Cd4CI4 (#139) / r2SCAN (remark: doubtful) / density of states N(E) averaged over approximately EF ± 0.2 eV 0.070 states/eV per atom
HfTi2VSi4 (#25), pressure: 8 GPa / PBEsol / density of states N(E) averaged over approximately EF ± 0.2 eV 0.585 states/eV per atom
Au2In (#194), same cell size and shape as Cu2In / PBEsol / density of states N(E) averaged over approximately EF ± 0.2 eV 0.154 states/eV per atom
CSi2 (#156) / r2SCAN / density of states N(E) averaged over approximately EF ± 0.2 eV 0.173 states/eV per atom
NbMoN2 (P-3m1) / PBE / density of states N(E) averaged over approximately EF ± 0.2 eV 0.399 states/eV per atom
Cd2BiNTe6 (P31m) / PBE / density of states N(E) averaged over approximately EF ± 0.2 eV 0.483 states/eV per atom
B2 ZnEr (Pm-3m) / PBE / density of states N(E) averaged over approximately EF ± 0.2 eV 2.385 states/eV per atom / Fermi velocity averaged over the Fermi surface 1.302 10⁵ m/s / spin polarization P close to the Fermi level -72.57 % / largest on-site spin moment 2.458 Bohr magnetons
Ti6GaPb (P-6m2), +2% uniaxial strain along [11-20] / PBEsol (remark: doubtful) / density of states N(E) averaged over approximately EF ± 0.2 eV 0.933 states/eV per atom
Ta4Mo2RuCo (#166) / PBEsol / density of states N(E) averaged over approximately EF ± 0.2 eV 0.475 states/eV per atom / spin polarization P close to the Fermi level 43.42 % / largest on-site spin moment 1.028 Bohr magnetons
LaVZn2 (#123), same cell size and shape as LaMnZn2 / PBEsol (remark: doubtful) / density of states N(E) averaged over approximately EF ± 0.2 eV 1.108 states/eV per atom
HgInSSe (#187) / r²SCAN+D3(BJ) / density of states N(E) averaged over approximately EF ± 0.2 eV 0.253 states/eV per atom / Fermi velocity averaged over the Fermi surface 7.919 10⁵ m/s
MoWCr2N2 (#99) / PBEsol / density of states N(E) averaged over approximately EF ± 0.2 eV 0.541 states/eV per atom
B2 CoFe / WC / density of states N(E) averaged over approximately EF ± 0.2 eV 0.724 states/eV per atom / Fermi velocity averaged over the Fermi surface 3.444 10⁵ m/s / spin polarization P close to the Fermi level -59.75 % / largest on-site spin moment 2.790 Bohr magnetons [experiment: ordered moment = 3 μB (B2, for Fe, ordered alloy, approximate value, polarised neutron diffraction)]
GeSi4C4Sn (#44), -3% (001) biaxial strain / PBE (remark: doubtful: the k-mesh, or the interpolation on it, may be too coarse) / density of states N(E) averaged over approximately EF ± 0.2 eV 0.149 states/eV per atom
Cu3Mn3BiSb2 (P3m1) / PBEsol / density of states N(E) averaged over approximately EF ± 0.2 eV 0.522 states/eV per atom / spin polarization P close to the Fermi level -29.93 % / largest on-site spin moment 3.921 Bohr magnetons
TiMoS2Se2 (#156), uniaxial strain ε = -1.5% along [1-100] / vdW-DF-cx (remark: doubtful) / density of states N(E) averaged over approximately EF ± 0.2 eV 0.215 states/eV per atom